First-principles data

crystal	space group	case	functional	remark	result
ZnPo	F-43m	electrons	r2SCAN+SOC	The undoped crystal's own electrons and holes change the coefficient by 10 μV/K or more up to 10¹⁸ per cm³ at 300 K, up to 10¹⁸ at 600 K and up to 10¹⁹ at 900 K, and the second set's often at heavier doping and lower temperature too. Those values hang on the gap, and on giving electrons and holes the same relaxation time. r2SCAN can close a real gap. HSE06 gives these bands no gap	900 K Seebeck coefficient when doped to 1e+18 carriers per cubic centimeter -61 uV/K; 900 K Seebeck coefficient when doped to 1e+19 carriers per cubic centimeter -96 uV/K
cubic Zn2Ti3O8	-	hole-type charge carriers	HSE06+SOC	-	900 K Seebeck coefficient when doped to 1e+18 carriers per cubic centimeter 825 uV/K; 900 K Seebeck coefficient when doped to 1e+19 carriers per cubic centimeter 627 uV/K; 900 K Seebeck coefficient when doped to 1e+20 carriers per cubic centimeter 428 uV/K; 900 K Seebeck coefficient when doped to 1e+21 carriers per cubic centimeter 231 uV/K
Cs2PdSb2	Cmcm, orthorhombic	n-type carriers	r2SCAN+SOC	The undoped crystal's own electrons and holes change the coefficient by 10 μV/K or more up to 10¹⁹ per cm³ at 900 K, and the second set's often at heavier doping and lower temperature too. Those values hang on the gap, and on giving electrons and holes the same relaxation time. HSE06 gives these bands a gap of 1.23 eV	900 K Seebeck coefficient when doped to 1e+18 carriers per cubic centimeter -454 uV/K; 900 K Seebeck coefficient when doped to 1e+19 carriers per cubic centimeter -507 uV/K; 900 K Seebeck coefficient when doped to 1e+20 carriers per cubic centimeter -323 uV/K; 900 K Seebeck coefficient when doped to 1e+21 carriers per cubic centimeter -137 uV/K
PbTi2O6	C2/m, monoclinic	n-type carriers	HSE06+SOC	-	900 K Seebeck coefficient when doped to 1e+18 carriers per cubic centimeter -632 uV/K; 900 K Seebeck coefficient when doped to 1e+19 carriers per cubic centimeter -435 uV/K; 900 K Seebeck coefficient when doped to 1e+20 carriers per cubic centimeter -248 uV/K; 900 K Seebeck coefficient when doped to 1e+21 carriers per cubic centimeter -95 uV/K